Within PBEsol, trigonal NiPtFe (#156) ((0001)-plane biaxial strain: -2%) is found to have a density of states within about 0.2 eV of the Fermi level of 0.793 states/eV per atom, a mean Fermi velocity of 4.286 10⁵ m/s, a spin polarisation near the Fermi level of -56.02 %, a largest spin moment on one atom of 2.759 μB, an energy relative to the unstrained cell of 17.67 meV/atom and a mean in-plane stress, positive in tension of -11.23 GPa.
Within LDA, hexagonal Ga$_2$Th (#191) ((0001)-plane biaxial strain: +1.5%, cell clamped out of plane) is found to have a density of states within about 0.2 eV of the Fermi level of 0.233 states/eV per atom, a mean Fermi velocity of 4.382 10⁵ m/s, an energy relative to the unstrained cell of 7.770 meV/atom and a mean in-plane stress, positive in tension of 3.809 GPa.
Within revPBE, rhombohedral NbLuO$_2$ (#166) is found to have a density of states within about 0.2 eV of the Fermi level of 0.409 states/eV per atom and a mean Fermi velocity of 5.964 10⁵ m/s.
ZrVN2 (P4/mmm) was studied in PBE, where its density of states within about 0.2 eV of the Fermi level equals 0.736 states/eV per atom, its mean Fermi velocity equals 3.669 10⁵ m/s, its spin polarisation near the Fermi level equals 47.31 % and its largest spin moment on one atom equals 1.233 μB.
cubic perovskite MoBaO$_3$ (#221) (P = 20 GPa) was studied in r2SCAN, where its density of states within about 0.2 eV of the Fermi level equals 0.332 states/eV per atom.
trigonal FeLiS$_2$ (#164) was studied in PBEsol, where its density of states within about 0.2 eV of the Fermi level equals 0.884 states/eV per atom, its mean Fermi velocity equals 1.164 10⁵ m/s, its spin polarisation near the Fermi level equals -98.86 % and its largest spin moment on one atom equals 0.927 μB.
Within RPBE+D3, rhombohedral InBAsBi (#160) is found to have a density of states within about 0.2 eV of the Fermi level of 0.054 states/eV per atom.
Within PBE+D3(BJ), trigonal Zr$_3$STe$_5$ (#156) is found to have a density of states within about 0.2 eV of the Fermi level of 0.307 states/eV per atom.
monoclinic NiSbTe$_4$ (#10) was studied in PBE, where its density of states within about 0.2 eV of the Fermi level equals 0.615 states/eV per atom.
Au2Ga (I4/mmm) was studied in LDA, where its density of states within about 0.2 eV of the Fermi level equals 0.319 states/eV per atom and its mean Fermi velocity equals 10.03 10⁵ m/s.
Within rev-vdW-DF2, tetragonal NbZrN$_2$ (#123) (uniaxial [001] strain of +2%) is found to have a density of states within about 0.2 eV of the Fermi level of 0.442 states/eV per atom, an energy relative to the unstrained cell of 7.120 meV/atom and a uniaxial stress, positive in tension of 10.32 GPa.
Within rVV10, trigonal CdGe$_2$SnO$_5$ (#156) is found to have a density of states within about 0.2 eV of the Fermi level of 0.095 states/eV per atom.
Within revPBE, hexagonal Cd$_4$CuAs$_3$ (#187) is found to have a density of states within about 0.2 eV of the Fermi level of 0.333 states/eV per atom.
Within PBE, rhombohedral Sb (R-3m) (remark: doubtful: the k-mesh, or the interpolation on it, may be too coarse) is found to have a density of states within about 0.2 eV of the Fermi level of 0.063 states/eV per atom, a Drude plasma energy (mean over directions) of 2.022 eV, a Drude plasma energy (in the basal plane) of 2.046 eV, a Drude plasma energy (along c) of 1.972 eV, a resistivity times mean free path, ρλ (mean over directions) of 98.86 10⁻¹⁶ Ω m² and a resistivity times mean free path, ρλ (in the basal plane) of 100.2 10⁻¹⁶ Ω m².
Within revPBE, tetragonal MnCoSr$_2$O$_5$ (#123) is found to have a density of states within about 0.2 eV of the Fermi level of 0.656 states/eV per atom, a spin polarisation near the Fermi level of -71.04 % and a largest spin moment on one atom of 3.174 μB.
Within optB88-vdW, tetragonal CuS (#131) (uniaxial [100] strain of -1.6%) is found to have a density of states within about 0.2 eV of the Fermi level of 0.404 states/eV per atom, a mean Fermi velocity of 5.943 10⁵ m/s, an energy relative to the unstrained cell of 1.319 meV/atom and a uniaxial stress, positive in tension of -1.377 GPa.
B2 RuTi (P = 2 GPa) was studied in r2SCAN, where its density of states within about 0.2 eV of the Fermi level equals 0.233 states/eV per atom and its mean Fermi velocity equals 7.042 10⁵ m/s.
Within PBE, orthorhombic Zr$_2$NbScH$_6$ (#38) (P = 1.5 GPa) is found to have a density of states within about 0.2 eV of the Fermi level of 0.556 states/eV per atom.
orthorhombic Ti$_3$TaSi$_4$ (#47) (at the lattice parameters of ZrTi$_3$Si$_4$) was studied in PBEsol, where its density of states within about 0.2 eV of the Fermi level equals 0.620 states/eV per atom.
hexagonal ReTaS$_2$Te$_2$ (#187) was studied in PBE+D3(BJ), where its density of states within about 0.2 eV of the Fermi level equals 0.581 states/eV per atom.
Within PW91, tetragonal Ni$_2$YSi$_2$ (#139) (P = 4 GPa) is found to have a density of states within about 0.2 eV of the Fermi level of 0.614 states/eV per atom.
Within PBEsol, delta′-Al$_3$Li (uniaxial [111] strain of +0.75%) is found to have a density of states within about 0.2 eV of the Fermi level of 0.316 states/eV per atom, a mean Fermi velocity of 11.90 10⁵ m/s, an energy relative to the unstrained cell of 0.228 meV/atom and a uniaxial stress, positive in tension of 0.718 GPa.
Within LDA, a nanosheet of In$_2$SnTe$_4$ is found to have a density of states within about 0.2 eV of the Fermi level of 0.247 states/eV per atom.
Within PBEsol, rhombohedral Sn$_2$NaAs$_2$ (#166) (P = 3 GPa) is found to have a density of states within about 0.2 eV of the Fermi level of 0.313 states/eV per atom.
Within PBE, tetragonal NbLaSr$_2$O$_6$ (#123) is found to have a density of states within about 0.2 eV of the Fermi level of 0.188 states/eV per atom.
trigonal HfCuN$_2$ (#156) was studied in rSCAN, where its density of states within about 0.2 eV of the Fermi level equals 0.826 states/eV per atom and its mean Fermi velocity equals 2.603 10⁵ m/s.
Within PBE, monoclinic Co$_2$Fe (#12) is found to have a density of states within about 0.2 eV of the Fermi level of 0.883 states/eV per atom, a spin polarisation near the Fermi level of -49.50 % and a largest spin moment on one atom of 2.497 μB.
NaCl-type LaS was studied in WC, where its density of states within about 0.2 eV of the Fermi level equals 0.554 states/eV per atom and its mean Fermi velocity equals 7.136 10⁵ m/s.
A sheet of CuAlAsI (+1.2% biaxial strain in its plane) was studied in PBE, where its density of states within about 0.2 eV of the Fermi level equals 0.534 states/eV per atom, its energy relative to the unstrained cell equals 1.889 meV/atom and its mean in-plane stress, positive in tension equals 0.682 N/m.
Within PBEsol, hexagonal PdTiGe (#189) (uniaxial [11$\bar{2}$0] strain of -1%) is found to have a density of states within about 0.2 eV of the Fermi level of 0.504 states/eV per atom, an energy relative to the unstrained cell of 0.903 meV/atom and a uniaxial stress, positive in tension of -1.694 GPa.
Within PBE, fluorite-type CoSi$_2$ (P = 12 GPa) is found to have a density of states within about 0.2 eV of the Fermi level of 0.326 states/eV per atom, a mean Fermi velocity of 7.748 10⁵ m/s, a Drude plasma energy (mean over directions) of 6.592 eV and a resistivity times mean free path, ρλ (mean over directions) of 9.033 10⁻¹⁶ Ω m². In experiments on CoSi2 (Fm-3m) at ambient pressure, the plasma energy is 5.8 eV (optical).
Within PW91, rhombohedral CoRu (#166) (remark: not the ground state) is found to have a density of states within about 0.2 eV of the Fermi level of 1.358 states/eV per atom, a mean Fermi velocity of 4.116 10⁵ m/s, a spin polarisation near the Fermi level of -5.89 % and a largest spin moment on one atom of 0.898 μB.